Relaxed structures from a DFT study of these cases:
- an As vacancy with added 2 H near the interface of Al2O3 on cation-terminated In0.5Ga0.5As(001)
- an As vacancy near the interface of Al2O3 on cation-terminated In0.5Ga0.5As(001)

They can include metastable forms and reference structures, such as a clean host or a free molecule. Learned potentials proposed many of the starting structures, and made any amorphous part.

A periodic cell (Al58As47Ga28H4In28O98, charge +4, net moment 1 μB), relaxed in r2SCAN:
263
Lattice="11.849 0 0 0 11.7451 0 0.4268 0.5867 31.418" pbc="T T T"
In 6.562 5.639 0.012
In 0.494 0.102 0.059
Ga 9.123 3.139 0.106
O 7.918 10.602 0.143
Ga 2.688 3.327 0.234
In 11.46 6.614 0.28
In 6.165 0.064 0.457
Ga 2.945 9.165 0.853
Ga 9.017 9.286 0.86
As 4.407 4.767 1.498
As 7.669 1.824 1.652
As 10.279 4.726 1.659
As 7.561 7.482 1.735
As 1.708 1.68 1.816
As 1.575 7.477 1.83
As 10.582 10.804 1.886
As 4.444 10.645 1.995
In 5.943 3.29 3.04
In 0.076 3.235 3.087
Ga 9.046 0.394 3.201
Ga 3.136 6.103 3.166
Ga 8.905 6.091 3.222
In 6.024 8.98 3.251
In 0.117 9.134 3.293
Ga 3.034 0.369 3.371
As 1.71 4.662 4.606
As 10.312 7.606 4.648
As 7.658 10.566 4.593
As 4.483 1.831 4.693
As 10.328 1.875 4.694
As 7.535 4.652 4.669
As 4.355 7.625 4.713
As 1.708 10.576 4.774
In 6.064 0.278 6.073
In 11.904 0.341 6.108
Ga 3.057 3.253 6.102
Ga 8.936 3.264 6.139
In 0.117 6.162 6.054
In 6 6.171 6.118
Ga 8.979 9.112 6.08
Ga 3.052 9.119 6.186
As 1.681 1.801 7.58
As 7.605 1.762 7.611
As 4.396 4.714 7.598
As 10.331 4.743 7.572
As 1.661 7.639 7.604
As 7.599 7.673 7.577
As 4.438 10.611 7.6
As 10.311 10.595 7.578
Ga 3.055 0.346 9.001
Ga 8.968 0.303 9.043
In 5.992 3.24 9.026
In 11.907 3.253 9.011
Ga 3.04 6.182 9.011
Ga 8.975 6.216 8.999
In 6.011 9.132 9.04
In 11.895 9.122 9.013
As 4.395 1.797 10.539
As 10.325 1.798 10.532
As 1.653 4.743 10.496
As 7.603 4.745 10.48
As 4.403 7.628 10.5
As 10.321 7.653 10.532
As 1.648 10.638 10.454
As 7.591 10.601 10.538
Ga 3.011 9.147 11.814
Ga 3.011 3.298 11.903
Ga 8.944 3.289 11.926
Ga 8.938 9.108 11.944
In 11.95 0.348 11.965
In 6.038 0.373 11.98
In 6.031 6.196 11.959
In 11.929 6.184 11.964
As 4.368 10.55 13.298
As 1.612 7.782 13.416
As 10.283 10.615 13.387
As 1.717 1.865 13.49
As 7.582 1.92 13.473
As 4.398 4.692 13.468
As 10.317 4.748 13.487
As 7.618 7.634 13.494
Ga 3.315 6.532 14.545
Ga 8.948 0.367 14.793
In 11.635 2.972 14.814
In 5.963 9.17 14.79
Ga 3.068 11.987 14.75
In 11.791 9.166 14.914
In 5.97 3.307 15.047
Ga 8.94 6.146 14.986
As 1.533 10.766 16.248
As 7.46 10.788 16.178
As 4.606 1.4 16.286
As 4.494 7.604 16.393
As 7.666 4.63 16.547
As 10.254 7.69 16.476
As 10.284 1.6 16.552
Ga 2.918 9.159 17.333
Ga 8.687 9.24 17.484
In 6.461 6.508 17.831
In 0.308 0.517 18.08
Ga 8.864 2.927 18.06
In 6.315 0.339 18.183
Ga 3.403 2.006 18.185
O 1.679 7.775 18.233
O 7.32 8.288 18.396
In 11.41 6.26 18.514
H 2.315 7.075 18.526
O 1.617 2.08 18.677
O 7.903 1.549 18.952
O 4.396 3.293 19.046
H 9.672 3.833 19.037
O 2.834 9.993 19.056
O 8.728 10.272 19.11
O 4.094 0.816 19.559
O 3.243 5.905 19.604
Al 1.398 8.973 19.602
H 1.919 5.046 19.687
O 5.746 10.444 19.656
Al 4.604 4.812 19.846
O 5.998 5.916 19.788
O 11.53 9.254 19.754
Al 7.218 9.394 19.806
O 1.023 4.613 19.916
O 11.693 11.725 20.015
Al 10.202 10.658 20.147
Al 4.01 10.862 20.136
Al 1.232 2.841 20.229
O 11.749 6.883 20.567
Al 4.463 2.264 20.742
Al 8.039 1.472 20.794
O 11.47 2.55 20.82
O 6.307 2.185 20.928
O 2.276 8.273 20.942
O 9.604 0.501 21.132
Al 3.135 6.798 21.112
O 2.691 2.904 21.203
O 7.194 8.261 21.191
O 4.809 4.037 21.447
Al 0.499 5.507 21.443
Al 6.239 6.738 21.401
Al 11.019 8.34 21.379
O 9.613 9.503 21.353
O 8.584 3.097 21.53
Al 11.419 0.875 21.72
O 3.171 10.596 21.739
O 7.384 11.886 21.925
Al 10.296 3.295 22.011
Al 6.762 3.675 21.983
O 4.6 6.928 22.005
O 2.168 5.668 22.098
O 4.376 1.052 22.169
O 10.959 4.906 22.314
O 1.288 0.939 22.378
O 6.961 5.441 22.366
O 9.923 7.403 22.495
Al 8.518 8.555 22.503
O 0.375 9.067 22.503
Al 2.185 9.233 22.47
Al 3.108 4.072 22.557
Al 6.039 1.001 22.695
Al 9.004 11.503 22.858
Al 2.879 12.038 22.861
O 10.883 11.41 23.031
O 11.048 2.252 23.227
O 6.529 2.645 23.396
O 1.614 3.747 23.639
Al 10.255 6.087 23.602
O 2.915 8.094 23.631
O 8.601 9.952 23.66
Al 1.105 2.039 23.835
O 4.206 4.74 23.771
O 7.64 7.68 23.813
Al 11.845 10.223 23.835
Al 3.831 6.551 23.931
O 8.86 1.185 23.962
O 1.861 10.361 24.025
Al 7.233 6.002 24.092
O 8.937 5.156 24.248
O 2.846 1.293 24.353
O 11.807 6.37 24.436
O 6.234 12.151 24.414
Al 7.353 1.756 24.671
O 5.365 6.833 24.729
Al 1.203 5.111 24.788
Al 10.342 1.661 24.942
Al 8.216 8.92 25.098
Al 2.463 9.005 25.103
O 12.125 1.411 25.241
O 11.067 9.541 25.238
Al 5.089 4.536 25.296
O 6.822 4.742 25.264
O 2.654 5.953 25.28
O 6.414 9.519 25.389
O 9.538 7.508 25.501
Al 8.572 4.127 25.727
Al 11.469 7.774 25.727
O 10.289 3.352 25.765
Al 3.723 1.41 25.919
Al 5.454 8.154 25.932
Al 6.117 11.176 25.903
O 4.686 2.942 25.998
O 7.877 2.511 26.111
O 1.303 8.325 26.201
O 3.783 8.752 26.205
O 1.077 4.282 26.341
O 9.771 12.22 26.275
O 4.594 11.746 26.545
O 8.645 9.656 26.689
Al 10.322 10.491 26.725
Al 0.763 1.03 26.871
O 4.573 5.308 26.901
O 2.421 1.466 27.138
Al 11.442 3.656 27.116
Al 2.662 5.081 27.072
Al 9.428 6.634 27.052
O 11.195 6.564 27.054
O 6.643 7.427 27.07
O 12.127 11.151 27.068
O 6.976 12.039 27.218
O 8.783 5.019 27.263
Al 8.494 1.25 27.403
Al 2.642 8.083 27.602
Al 4.904 3.623 27.785
O 11.563 2.054 27.873
O 1.953 6.445 27.994
Al 7.671 8.802 28.042
Al 5.657 6.3 28.124
O 3.15 3.781 28.234
O 10.851 9.432 28.217
O 4.221 7.531 28.37
O 6.077 9.677 28.391
Al 5.444 12.065 28.386
O 4.949 2.051 28.502
O 6.319 4.583 28.476
Al 12.143 6.196 28.472
O 8.912 7.446 28.458
O 8.861 2.641 28.565
Al 0.39 10.398 28.636
Al 8.068 4.2 28.738
O 11.774 4.486 28.701
O 1.988 9.499 28.684
Al 3.112 1.921 28.784
O 9.269 12.016 28.821
Al 10.572 1.408 29.247
O 3.732 11.872 29.151
Al 5.224 8.544 29.416
Al 10.022 8.457 29.474
O 8.452 9.471 29.532
O 6.23 7.102 29.727
O 11.456 7.175 29.691
O 11.775 11.764 29.72
Al 3.045 10.443 29.766
Al 8.114 11.132 29.808
O 6.547 11.975 29.843
O 1.742 2.122 29.927
Al 0.66 3.529 30.042
O 8.362 4.75 30.441
O 10.917 2.671 30.587
O 4.207 9.352 30.575
H 4.16 3.26 30.693
O 1.513 4.66 31.068
O 10.494 8.819 31.188
O 2.154 10.755 31.246

A periodic cell (Al58As47Ga28H4In28O98, charge +5), relaxed in r2SCAN:
263
Lattice="11.849 0 0 0 11.7451 0 0.4268 0.5867 31.418" pbc="T T T"
In 0.509 0.118 0.015
Ga 9.134 3.131 0.074
O 7.914 10.605 0.132
Ga 2.673 3.32 0.198
In 11.487 6.587 0.244
In 6.166 0.063 0.445
Ga 2.952 9.166 0.826
Ga 9.017 9.28 0.814
As 4.423 4.746 1.489
As 10.296 4.711 1.644
As 7.696 1.806 1.65
As 7.581 7.454 1.713
As 1.731 1.658 1.805
As 1.602 7.454 1.806
As 10.592 10.781 1.873
As 4.459 10.624 2.001
In 5.963 3.271 3.043
In 0.079 3.203 3.087
Ga 9.065 0.36 3.218
Ga 3.156 6.074 3.172
Ga 8.93 6.069 3.224
In 6.05 8.941 3.245
In 0.139 9.092 3.279
Ga 3.046 0.34 3.387
As 1.711 4.639 4.593
As 10.313 7.599 4.644
As 7.657 10.539 4.595
As 4.481 1.825 4.69
As 10.335 1.855 4.7
As 7.553 4.635 4.663
As 4.363 7.606 4.709
As 1.708 10.544 4.77
In 6.069 0.248 6.098
In 11.913 0.309 6.134
Ga 3.061 3.23 6.144
In 0.129 6.125 6.085
In 6.016 6.142 6.143
Ga 8.985 9.086 6.13
Ga 8.947 3.24 6.172
Ga 3.059 9.077 6.219
As 7.598 1.746 7.614
As 1.674 1.78 7.591
As 4.389 4.707 7.606
As 10.325 4.727 7.586
As 1.651 7.617 7.616
As 7.591 7.651 7.592
As 4.428 10.594 7.603
As 10.309 10.582 7.595
Ga 3.051 0.316 9.049
Ga 8.964 0.282 9.092
In 5.992 3.217 9.065
In 11.907 3.22 9.062
Ga 3.039 6.155 9.068
Ga 8.975 6.189 9.056
In 6.005 9.106 9.088
In 11.887 9.091 9.063
As 1.642 4.72 10.519
As 7.592 4.721 10.501
As 4.392 7.61 10.527
As 1.636 10.613 10.475
As 4.386 1.777 10.55
As 10.317 1.77 10.563
As 10.314 7.624 10.559
As 7.582 10.582 10.556
Ga 2.998 3.261 11.948
Ga 2.986 9.114 11.875
In 6.032 0.348 12.026
In 11.935 0.289 12.03
Ga 8.938 3.268 11.98
In 6.036 6.173 12.014
In 11.931 6.154 12.026
Ga 8.928 9.08 11.995
As 4.352 10.533 13.314
As 10.296 10.533 13.437
As 1.697 1.829 13.51
As 7.584 1.883 13.499
As 4.399 4.65 13.474
As 10.293 4.734 13.52
As 7.614 7.615 13.524
As 1.582 7.767 13.461
Ga 3.317 6.503 14.546
Ga 8.955 0.306 14.823
In 11.588 2.914 14.828
In 5.957 9.162 14.827
Ga 3.025 11.929 14.798
In 5.96 3.258 15.09
Ga 8.994 6.194 15.078
In 11.683 9.013 15.068
As 1.525 10.642 16.243
As 7.5 10.719 16.215
As 4.609 1.333 16.279
As 4.459 7.593 16.369
As 7.668 4.603 16.549
As 10.341 1.477 16.572
As 10.373 7.436 16.719
Ga 2.919 9.122 17.468
Ga 8.765 9.12 17.468
In 6.403 6.502 17.779
Ga 8.874 2.829 17.986
In 0.447 0.371 18.123
Ga 3.449 1.978 18.195
O 1.674 7.727 18.164
In 6.323 12.039 18.202
H 2.264 6.966 18.379
O 7.324 8.248 18.385
O 1.656 2.032 18.675
O 7.902 1.529 18.945
O 3.197 10.044 18.949
O 4.417 3.311 19.011
H 9.713 3.75 18.959
O 8.758 10.219 19.082
In 9.657 6.059 19.431
O 4.207 0.847 19.571
H 1.809 5.059 19.56
O 3.265 5.934 19.557
Al 0.912 8.248 19.682
O 5.889 10.512 19.721
Al 4.6 4.827 19.812
O 6.012 5.915 19.762
O 11.32 9.205 19.775
Al 7.265 9.381 19.78
O 0.965 4.619 19.869
O 11.692 11.683 20.03
Al 10.165 10.675 20.137
Al 4.118 10.869 20.135
Al 1.246 2.863 20.186
O 11.851 7.009 20.647
Al 4.492 2.293 20.732
Al 8.049 1.496 20.789
O 11.494 2.542 20.798
O 2.261 8.308 20.834
O 6.334 2.225 20.93
Al 3.167 6.851 21.046
O 9.615 0.545 21.114
O 2.704 2.934 21.164
O 7.211 8.264 21.184
O 4.822 4.069 21.423
Al 0.552 5.529 21.386
Al 6.243 6.748 21.362
O 8.609 3.145 21.493
Al 10.931 8.448 21.476
O 9.544 9.643 21.462
Al 11.445 0.871 21.681
O 3.24 10.624 21.734
O 7.403 11.933 21.945
Al 10.326 3.301 21.97
Al 6.779 3.709 21.964
O 2.21 5.7 22.049
O 4.614 6.968 21.975
O 4.389 1.116 22.183
O 10.95 4.957 22.199
O 6.981 5.477 22.35
O 1.304 0.957 22.364
Al 2.187 9.277 22.363
Al 3.129 4.103 22.511
O 9.849 7.429 22.465
Al 8.445 8.621 22.543
O 0.367 9.131 22.501
Al 6.052 1.05 22.691
Al 9.019 11.511 22.841
Al 2.901 12.056 22.848
O 10.895 11.469 23.047
O 11.072 2.316 23.225
O 6.56 2.695 23.391
Al 10.265 6.088 23.532
O 1.62 3.788 23.597
O 2.9 8.123 23.554
O 4.214 4.769 23.741
O 8.572 10.001 23.718
Al 1.116 2.075 23.803
O 7.617 7.722 23.85
Al 11.883 10.296 23.841
O 8.88 1.216 23.95
Al 3.831 6.584 23.867
O 1.887 10.407 23.994
Al 7.243 6.032 24.076
O 8.954 5.192 24.228
O 2.853 1.327 24.343
O 6.237 0.46 24.42
O 11.796 6.392 24.388
Al 7.379 1.793 24.655
Al 1.212 5.144 24.749
O 5.35 6.847 24.714
Al 10.362 1.69 24.908
Al 2.469 9.022 25.033
Al 8.211 8.957 25.133
O 12.142 1.448 25.223
O 2.66 5.99 25.245
O 11.076 9.586 25.222
Al 5.096 4.588 25.266
O 6.836 4.782 25.258
O 6.411 9.559 25.416
O 9.535 7.565 25.512
Al 8.584 4.156 25.705
Al 11.464 7.81 25.689
O 10.295 3.378 25.752
Al 3.733 1.45 25.895
Al 5.454 8.175 25.905
Al 6.122 11.223 25.896
O 4.688 2.991 25.986
O 7.882 2.543 26.109
O 1.309 8.354 26.151
O 3.782 8.781 26.156
O 9.787 0.51 26.268
O 1.087 4.321 26.311
O 4.607 11.798 26.56
O 8.654 9.696 26.717
Al 10.332 10.522 26.708
Al 0.778 1.063 26.846
O 4.579 5.346 26.887
Al 2.673 5.118 27.033
O 11.206 6.592 27.02
Al 9.438 6.661 27.037
O 2.434 1.499 27.128
Al 11.458 3.685 27.084
O 6.652 7.463 27.06
O 12.134 11.188 27.053
O 8.8 5.043 27.249
O 6.984 12.068 27.227
Al 8.505 1.272 27.379
Al 2.652 8.122 27.547
Al 4.908 3.66 27.757
O 11.592 2.091 27.867
O 1.972 6.483 27.962
Al 7.691 8.822 28.05
Al 5.663 6.327 28.095
O 3.151 3.822 28.22
O 10.873 9.453 28.208
O 4.234 7.581 28.334
Al 12.163 6.226 28.425
O 6.125 9.704 28.44
Al 5.448 12.12 28.372
O 4.956 2.101 28.506
O 6.334 4.61 28.456
O 8.926 7.457 28.461
O 8.899 2.659 28.559
Al 0.407 10.427 28.61
Al 8.08 4.213 28.705
O 11.789 4.519 28.677
O 2.005 9.534 28.655
Al 3.121 1.959 28.761
O 9.269 12.033 28.812
Al 10.561 1.443 29.21
O 3.743 11.912 29.159
Al 5.232 8.562 29.405
Al 10.05 8.47 29.458
O 8.489 9.48 29.55
O 6.213 7.103 29.725
O 11.485 7.188 29.666
Al 3.058 10.468 29.742
O 11.78 11.793 29.703
Al 8.106 11.142 29.78
O 6.551 12.016 29.84
O 1.77 2.162 29.934
Al 0.662 3.554 30.005
O 8.366 4.743 30.429
O 10.93 2.688 30.573
O 4.211 9.368 30.565
H 4.186 3.298 30.683
O 1.495 4.669 31.081
O 10.516 8.799 31.189
O 2.162 10.762 31.235
In 7 6.207 31.388

A periodic cell (Al58As47Ga28H4In28O98, charge +2, net moment 1 μB), relaxed in r2SCAN:
263
Lattice="11.849 0 0 0 11.7451 0 0.4268 0.5867 31.418" pbc="T T T"
In 6.533 5.658 0.018
In 0.48 0.127 0.063
Ga 9.104 3.163 0.11
Ga 2.677 3.342 0.249
O 7.895 10.616 0.151
In 11.446 6.62 0.281
In 6.146 0.078 0.476
Ga 2.917 9.178 0.847
Ga 8.995 9.296 0.865
As 4.396 4.769 1.515
As 7.661 1.835 1.661
As 10.267 4.734 1.667
As 7.545 7.489 1.744
As 1.697 1.688 1.824
As 1.561 7.484 1.831
As 10.569 10.806 1.888
As 4.426 10.641 2.001
In 0.06 3.235 3.111
In 5.934 3.29 3.068
Ga 9.036 0.391 3.217
Ga 3.118 6.103 3.184
Ga 8.891 6.094 3.239
In 6.007 8.979 3.273
In 0.098 9.134 3.309
Ga 3.018 0.364 3.388
As 1.698 4.655 4.623
As 7.649 10.559 4.607
As 4.474 1.817 4.707
As 10.322 1.862 4.711
As 7.53 4.649 4.688
As 4.346 7.611 4.729
As 10.306 7.596 4.665
As 1.698 10.564 4.79
In 6.053 0.263 6.106
In 11.896 0.326 6.144
Ga 3.046 3.236 6.131
In 0.103 6.148 6.093
Ga 8.968 9.098 6.11
Ga 8.93 3.249 6.168
In 5.985 6.154 6.154
Ga 3.038 9.096 6.214
As 7.603 1.743 7.629
As 1.678 1.777 7.606
As 4.388 4.686 7.623
As 10.33 4.712 7.599
As 1.654 7.615 7.633
As 7.592 7.651 7.598
As 4.434 10.578 7.617
As 10.309 10.569 7.602
Ga 3.05 0.304 9.038
Ga 8.969 6.186 9.036
Ga 8.97 0.284 9.08
In 5.989 3.212 9.066
In 11.907 3.225 9.065
Ga 3.022 6.14 9.059
In 6.002 9.101 9.083
In 11.893 9.1 9.064
As 7.611 4.701 10.506
As 4.395 7.586 10.526
As 1.642 10.614 10.498
As 4.4 1.747 10.553
As 10.332 1.755 10.567
As 1.655 4.697 10.55
As 10.326 7.607 10.552
As 7.593 10.574 10.555
Ga 2.996 9.098 11.861
In 6.037 0.329 12.024
Ga 2.993 3.196 11.962
Ga 8.974 3.262 11.988
In 6.026 6.143 11.988
In 11.888 6.108 12.033
Ga 8.945 9.077 11.965
In 11.96 0.337 12.051
As 4.36 10.506 13.326
As 1.598 7.721 13.441
As 10.321 10.536 13.407
As 7.602 1.861 13.495
As 4.411 4.607 13.47
As 7.608 7.604 13.483
As 1.684 1.842 13.571
As 10.347 4.633 13.554
Ga 3.299 6.433 14.548
Ga 9.023 0.326 14.803
In 5.951 9.114 14.818
Ga 3.037 11.934 14.783
Ga 9.006 6.167 14.948
In 11.755 9.055 15.002
In 5.995 3.25 15.082
In 12.014 3.338 15.205
As 7.545 10.684 16.151
As 4.637 1.32 16.304
As 1.556 10.649 16.285
As 4.47 7.526 16.371
As 10.382 1.575 16.465
As 7.718 4.601 16.525
As 10.343 7.507 16.593
Ga 2.949 9.086 17.45
Ga 8.758 9.118 17.48
In 11.456 5.077 17.603
In 6.471 6.479 17.783
Ga 8.905 2.804 17.971
In 0.334 0.435 18.068
In 6.409 11.991 18.124
Ga 3.437 1.937 18.203
O 1.674 7.667 18.173
H 2.307 6.952 18.426
O 7.33 8.25 18.403
O 1.636 2.032 18.678
H 9.788 3.767 18.882
O 7.912 1.525 18.953
O 4.389 3.288 19.038
O 3.307 9.921 18.963
O 8.763 10.229 19.081
O 4.108 0.833 19.624
H 1.917 5.047 19.633
O 3.251 5.9 19.584
Al 0.905 8.231 19.678
O 5.925 10.551 19.73
Al 4.609 4.809 19.817
O 6.004 5.91 19.768
O 11.335 9.214 19.769
Al 7.275 9.384 19.79
O 1.024 4.609 19.869
O 11.682 11.698 20.021
Al 10.18 10.66 20.132
Al 4.133 10.855 20.128
Al 1.256 2.833 20.203
O 11.86 7.01 20.646
Al 4.468 2.276 20.741
Al 8.037 1.486 20.785
O 11.492 2.549 20.8
O 2.259 8.301 20.835
O 6.317 2.209 20.944
O 9.606 0.538 21.125
Al 3.153 6.841 21.064
O 2.694 2.928 21.2
O 7.192 8.268 21.199
O 4.818 4.062 21.434
Al 0.518 5.532 21.362
Al 6.238 6.744 21.36
Al 10.912 8.399 21.439
O 9.537 9.617 21.444
O 8.595 3.131 21.503
Al 11.432 0.864 21.67
O 3.234 10.617 21.739
Al 10.314 3.303 21.962
Al 6.773 3.705 21.963
O 4.605 6.959 21.983
O 7.398 11.933 21.961
O 2.183 5.69 22.055
O 4.38 1.119 22.214
O 10.96 4.94 22.224
O 1.29 0.955 22.365
O 6.97 5.474 22.359
Al 2.165 9.273 22.354
Al 3.114 4.105 22.527
O 9.845 7.425 22.489
Al 8.446 8.611 22.542
O 0.343 9.115 22.488
Al 6.048 1.058 22.694
Al 9.012 11.515 22.844
Al 2.89 12.053 22.847
O 10.885 11.465 23.045
O 11.057 2.317 23.227
O 6.557 2.702 23.4
Al 10.266 6.07 23.519
O 1.618 3.78 23.625
O 2.878 8.12 23.553
O 4.201 4.778 23.75
O 8.568 9.999 23.714
Al 1.1 2.069 23.807
Al 11.855 10.271 23.826
Al 3.817 6.59 23.873
O 7.603 7.725 23.857
O 8.876 1.214 23.961
O 1.856 10.396 23.99
Al 7.248 6.032 24.075
O 8.947 5.198 24.239
O 6.234 0.465 24.427
O 2.832 1.313 24.353
O 11.773 6.389 24.412
Al 7.375 1.795 24.659
O 5.324 6.859 24.73
Al 1.195 5.143 24.758
Al 10.349 1.702 24.92
Al 2.442 9.018 25.03
Al 8.195 8.962 25.135
O 12.126 1.458 25.233
O 11.056 9.587 25.226
Al 5.082 4.609 25.277
O 6.824 4.799 25.266
O 2.641 5.995 25.251
O 6.391 9.567 25.417
O 9.509 7.579 25.541
Al 8.571 4.168 25.723
Al 11.436 7.808 25.702
O 10.283 3.393 25.765
Al 3.716 1.459 25.904
Al 5.431 8.188 25.919
Al 6.111 11.233 25.906
O 4.668 3.006 25.987
O 7.873 2.553 26.108
O 1.284 8.355 26.154
O 3.755 8.794 26.155
O 9.772 0.522 26.28
O 1.069 4.33 26.325
O 4.593 11.806 26.558
O 8.63 9.718 26.714
Al 10.316 10.533 26.713
Al 0.76 1.073 26.858
O 4.559 5.36 26.895
Al 2.651 5.129 27.046
O 11.184 6.6 27.044
O 2.417 1.51 27.135
Al 11.442 3.697 27.106
Al 9.416 6.676 27.062
O 6.632 7.476 27.068
O 12.119 11.195 27.06
O 6.971 12.084 27.233
O 8.776 5.06 27.263
Al 8.492 1.292 27.399
Al 2.627 8.137 27.554
Al 4.888 3.671 27.765
O 11.564 2.096 27.869
O 1.948 6.497 27.97
Al 5.645 6.343 28.111
Al 7.664 8.849 28.053
O 3.135 3.832 28.222
O 10.848 9.469 28.215
O 4.212 7.594 28.331
O 6.081 9.718 28.422
Al 5.437 12.124 28.389
O 4.937 2.106 28.5
O 6.309 4.624 28.46
Al 12.142 6.239 28.456
O 8.899 7.482 28.474
O 8.859 2.684 28.559
Al 12.234 10.44 28.625
Al 8.055 4.237 28.733
O 11.779 4.527 28.694
O 1.985 9.547 28.657
Al 3.101 1.97 28.78
O 9.258 12.063 28.833
Al 10.568 1.449 29.24
O 3.728 11.918 29.159
Al 5.206 8.577 29.411
Al 10.02 8.496 29.476
O 8.458 9.515 29.537
O 6.19 7.122 29.731
O 11.46 7.212 29.684
O 11.77 11.802 29.714
Al 3.036 10.482 29.755
Al 8.1 11.173 29.812
O 1.732 2.159 29.922
O 6.537 12.028 29.852
Al 0.653 3.567 30.039
O 8.342 4.774 30.441
O 10.909 2.709 30.58
O 4.183 9.377 30.567
H 4.137 3.278 30.693
O 1.506 4.688 31.076
O 10.479 8.832 31.194
O 2.135 10.776 31.234
